ωB97X-D3(BJ) predicts that the reactant complex of the gas-phase reaction CoCp(CO)2 + Si(OH)(OSiH3)3 → Co(OH)(CO)2 + Si(OSiH3)3(cyclo[CHCHCHCHCH]) (singlet; second reactant: a molecular model of a lone silanol; surface modeled: silica) has a Co-C distance (bond that the reaction breaks) of 2.05 Å, a Co-C Mayer bond order (bond that the reaction breaks) of 2.18, a Si-O distance (bond that the reaction breaks) of 1.62 Å, a Si-O Mayer bond order (bond that the reaction breaks) of 1.35, a Co-O distance (bond that the reaction forms) of 3.34 Å and a Co-O Mayer bond order (bond that the reaction forms) of 0.00.
ωB97X-D3(BJ) predicts that the transition state of the gas-phase ligand exchange Co(CH2CHCH2)(CO)3 + TiCl4 → CoCl(CO)3 + Ti(CH2CHCH2)Cl3 (triplet path, step 1 of 2) has a Co-C distance (bond that the reaction breaks) of 2.03 Å, a Co-C Mayer bond order (bond that the reaction breaks) of 0.94, a Ti-Cl distance (bond that the reaction breaks) of 2.17 Å, a Ti-Cl Mayer bond order (bond that the reaction breaks) of 1.13, a Co-Cl distance (bond that the reaction forms) of 3.72 Å and a Co-Cl Mayer bond order (bond that the reaction forms) of 0.02.